DFT results

Sr2YbPaO6 [R-3m]
functional: r2SCAN
electron DOS mass mde: 14 m0
effective density of states at the conduction band edge at room temperature: 1.3e+21 cm^-3
energy distance to the next-lowest conduction band with the same spin orientation: 1.99 eV
energy separation to the opposite-spin conduction band minimum: 2.03 eV
mh: 3.6 m0
valence-band density-of-states effective mass: 6.0 m0

rhombohedral K3Y3ZrTe8 [R-3m]
functional: r²SCAN+rVV10
zz component of the Zr electric-field-gradient tensor in its principal axis system: -0.83 ×10²¹ V/m²
zirconium electric field gradient (EFG) asymmetry parameter: 0.00
absolute value of eQV_zz/h at the zirconium nucleus: 3.55 MHz
position of the highest-frequency peak in the zirconium NQR spectrum: 1.06 MHz

CrH2P3O10 [P21/c]
functional: HSE06
size of the largest magnetic moment inside any chromium atomic sphere: 2.44 μB

L21 Cu2ZnAl [Fm-3m]
functional: r2SCAN
orbital-resolved DOS at EF for Cu 3d (eV⁻¹ per Cu atom): 0.049
orbital-resolved DOS at EF for Zn 3d (eV⁻¹ per Zn atom): 0.007
orbital-resolved DOS at EF for Al 3p (eV⁻¹ per Al atom): 0.28

Mg2MnWO6 [R3]
functional: HSE06
calculated VBM–CBM gap: 3.24 eV

orthorhombic Ni6Zn5Ge [Immm]
functional: r2SCAN
free-carrier plasma energy without interband screening: 5.47 eV
minimum unscreened plasma energy over polarizations: 4.43 eV
energy of the lowest-lying plasmon: 15.66 eV
plasmonic quality factor −ε1/ε2 at 633 nm: 0.57
percentage of solar radiation absorbed by an opaque slab: 38 %
visible light transmittance of a 10 nm film: 38 %

FeNi3Ge [C2/c]
functional: r2SCAN
orbital-resolved DOS at EF for Fe 3d (eV⁻¹ per Fe atom): 0.40
orbital-resolved DOS at EF for Ni 3d (eV⁻¹ per Ni atom): 0.47
orbital-resolved DOS at EF for Ge 4s (eV⁻¹ per Ge atom): 0.036
orbital-resolved DOS at EF for Ge 4p (eV⁻¹ per Ge atom): 0.25

monoclinic RuCu2Zn8 [C2/m]
functional: r2SCAN
stiffness coefficient c44: 85.9 GPa
stiffness coefficient c55: 32.2 GPa
stiffness coefficient c66: 89.1 GPa
stiffness coefficient c15: -2.0 GPa
stiffness coefficient c25: 7.4 GPa
stiffness coefficient c35: 7.1 GPa